| formula | case | method | remark | charge state with minimum formation energy at the In0.5Ga0.5As VBM [e] | stable defect charge state at EF = EC of In0.5Ga0.5As [e] |
|---|---|---|---|---|---|
| an As dangling bond (backed by one Al, one Ga and one In) near the interface of Al2O3 on As-terminated In0.5Ga0.5As(001) | 0.8 Å into the In0.5Ga0.5As from interface 2, the lower As-terminated (001) face of In0.5Ga0.5As against Al2O3 | HISS | one site in one model; shallow levels aren't counted; the defect moves or rebonds away from this site | 1 | -1 |